Simulation summary

Calculations on a sheet of Zr2Pt3Se10 [C2/m] (2 layers) with r2SCAN+D3(BJ) yield an ionization potential (IP) of 5.54 eV.